substitutional Zr at a top-layer Si site of Co/Si-terminated CoSi2(110) by rev-vdW-DF2 => h_Zr above the clean-surface top atomic plane 0.34 Å, Δr(Zr) relative to the lattice site 0.41 Å, nearest-neighbor Zr–Co distance 2.52 Å, nearest-neighbor Zr–Si distance 2.76 Å, partial charge on Zr from Bader analysis 1.36 e, maximum host-atom displacement Δr_max 0.35 Å
Zr_Ta in TaSi2(10-12) (Si-terminated, site depth 4.2 Å) by rev-vdW-DF2 => h_Zr above the clean-surface top atomic plane -4.13 Å, Δr(Zr) relative to the lattice site 0.02 Å, nearest-neighbor Zr–Si distance 2.65 Å, nearest-neighbor Zr–Ta distance 3.19 Å, partial charge on Zr from Bader analysis 1.19 e, maximum host-atom displacement Δr_max 0.06 Å
Zr_Si in ScSi(010) (Sc-terminated, site depth 5.4 Å), axes labelled so that c < a < b by rev-vdW-DF2 (remark: run without spin, though it may be magnetic) => h_Zr above the clean-surface top atomic plane -5.11 Å, Δr(Zr) relative to the lattice site 0.28 Å, nearest-neighbor Zr–Si distance 2.64 Å, nearest-neighbor Zr–Sc distance 2.78 Å, partial charge on Zr from Bader analysis -0.18 e, maximum host-atom displacement Δr_max 0.30 Å
Zr in place of one Nb atom 0.7 Å below the Si-terminated NbSi2(10-12) surface by rev-vdW-DF2 => h_Zr above the clean-surface top atomic plane -0.53 Å, Δr(Zr) relative to the lattice site 0.22 Å, nearest-neighbor Zr–Si distance 2.66 Å, nearest-neighbor Zr–Nb distance 3.26 Å, partial charge on Zr from Bader analysis 1.25 e, maximum host-atom displacement Δr_max 0.17 Å